Computed values

monoclinic HfO2 (P21/c), F on O's site next to Sc on Hf's site, charge -1, spin 1/2, on the O site with 3 Hf at a mean 2.08 Å, about C1 symmetry, nucleus: Hf with 7 O at 2.05 to 2.24 Å, 3.39 Å from the atom with the most spin; PBEsol on HSE06 geometries; net spin on the atom (in its Voronoi cell) 0.038 electrons
3C-SiC (F-43m, cubic), Au on the Si site (AuSi), 3C polytype, charge -1, spin 1, about C3v symmetry, nucleus: Au with 4 C at 2.11 to 2.14 Å, part of the defect and with the most spin; PBEsol on HSE06 geometries (remark: the ground state is unsure); net spin on the atom (in its Voronoi cell) 0.367 electrons